We ran PBEsol on HSE06 geometries on the (O_As + Sn_Ga) complex in cubic gallium monoarsenide (charge +1, spin 1/2, about C3v symmetry, nucleus: Sn with 3 As at 2.61 Å and 1 O at 2.97 Å, part of the defect and with the most spin) (remark: this charge is never the stable one) and found that its net spin on the atom (in its Voronoi cell) is 0.306 electrons.